DFT results

trigonal ScSiS3 [#162]; HSE06+D3; bulk modulus 27 GPa
orthorhombic In2Al3PAs4 [#44], +3% biaxial strain in the (001) plane; evGW@r2SCAN; computed band gap 1.84 eV
trigonal Ir2Ga2Sn intermetallic [#164]; HSE06 hybrid DFT; bulk modulus 173 GPa
orthorhombic ZrSiTe4 [#36], at 1.5 GPa; r2SCAN+rVV10; lattice constant a 3.949 Å; lattice constant b 15.66 Å; lattice constant c 10.90 Å; density 6.207 g/cm³; mean distance to the nearest neighbour 2.685 Å; mean distance from the Si site to its 4 nearest neighbours 2.656 Å
tetragonal Pt4NiCu5 intermetallic [#123], -1% biaxial strain in the (001) plane; PET-OMat-S (machine-learned potential); energy relative to the unstrained cell 1.046 meV/atom; mean in-plane stress, positive in tension -1.254 GPa
cubic HgSnBi2 intermetallic [#225]; HSE06 hybrid DFT; density of states within about 0.4 eV of the Fermi level 0.497 states/eV per atom
Magnéli phase V8O15, +1.5% uniaxial strain along [010]; r2SCAN+D3(BJ); net moment 0.43 μB/atom
tetragonal PrAgAl3 intermetallic [#107], +0.75% biaxial strain in the (100) plane; BEEF-vdW; density of states within about 0.2 eV of the Fermi level 1.100 states/eV per atom; spin polarisation near the Fermi level 68.45 %; largest spin moment on one atom 2.105 μB
trigonal indium aluminum arsenide In2AlAs3 [#164]; HSE06 hybrid DFT; computed band gap 0.00 eV
tetragonal manganese disulphide [#136]; r2SCAN+SOC; net moment 0.00 μB/atom
Pt5Al6 [Immm]; MACE-MPA-0 (machine-learned potential) (remark: without LO-TO splitting); top optical phonon 318 cm-1
orthorhombic U2CoPtPb intermetallic [#26]; DFT (PBEsol); volume 19.7 Å³/atom
cubic LiPtNiGa intermetallic [#216]; HSE06 hybrid DFT; volume 12.5 Å³/atom
rhombohedral lanthanum thallium sulfide LaTlS2 [#166], on the lattice of LaTlSe2; DFT (PBEsol); elastic constant C13 14.34 GPa; elastic constant C33 43.77 GPa; elastic constant C44 14.16 GPa; Poisson's ratio (Hill average) 0.240; longitudinal speed of sound in a polycrystal 3.098 km/s; transverse speed of sound in a polycrystal 1.811 km/s
LiTaSe3 [Pnma]; HSE06 hybrid DFT; computed band gap 0.56 eV
GaAlTe2 [P-6m2]; DFT-LDA; energy of formation -0.32 eV/atom
monoclinic platinum dibismuthide [#12]; r2SCAN meta-GGA; density of states within about 0.2 eV of the Fermi level 0.386 states/eV per atom; shear modulus (Hill average) 10.33 GPa; Young's modulus (Hill average) 28.00 GPa; Poisson's ratio (Hill average) 0.356; longitudinal speed of sound in a polycrystal 1.887 km/s; transverse speed of sound in a polycrystal 0.893 km/s
Ba2CoAgN [P4/mmm]; HSE06 hybrid DFT; energy of formation -0.17 eV/atom
hexagonal ScIrAl intermetallic [#189]; r2SCAN meta-GGA; volume 17.1 Å³/atom
tetragonal ZrTaV4 intermetallic [#119]; r2SCAN meta-GGA; computed band gap 0.00 eV
orthorhombic CsPo [#55]; optB88-vdW; hole mass (harmonic mean over directions) 0.591 m_e
TaZn7 [Fm-3m], +1.5% uniaxial strain along [111]; HSEsol; computed band gap 0.00 eV
orthorhombic AuS2Cl [#20], -1% uniaxial strain along [100]; r2SCAN+D3(BJ); volume 24.1 Å³/atom
orthorhombic Mo4RhPt2Ni intermetallic [#38]; DFT-LDA; computed band gap 0.00 eV